First-principles data

## BI2 adsorbed on Mo(110) precovered with 23.2 B per nm², 1.12 nm² cell
RPBE//rev-vdW-DF2 results
remark: the same calculation in rev-vdW-DF2 missed its lab check on clean surfaces
formation energy (against HI(g), BH3(g) and H2(g)): -1.78 eV

## CHNC(CH₃)NC on Ru(101̄5)
rev-vdW-DF2 results
remark: this method missed its lab check
formation energy (against CH4(g), NH3(g) and H2(g)): 3.84 eV

## oxygen interstitial (O_i) in low-density amorphous InGaZnO₄, density 5.53 g/cc, at a site where it rests at charge 0 as a peroxide ion, with O bonded to Zn at 2.00 Å, Ga at 2.05 Å, In at 2.38 Å, and O bonded to Zn at 1.97 Å, Zn at 2.11 Å, Fermi level at the conduction band minimum, against ½O2
HSE06 (relaxed in HSE06) results
remark: a learned potential made the glass; not checked against measurements, and a related check on crystals missed; one site in one model
formation energy (charge 0): 1.00 eV

## CCHCHCHCCHCHC(ads) on N-precovered Rh(111) with an N areal density of 4.0 × 10^14 cm⁻², surface cell area 1.01 nm²
RPBE//rev-vdW-DF2 results
remark: the same calculation in rev-vdW-DF2 missed its lab check on clean surfaces; the layer rearranges into a higher form than its reference, and a lower one may exist
formation energy (against CH4(g) and H2(g)): 11.44 eV
change in adsorption energy from the clean surface (positive if weaker): 1.01 eV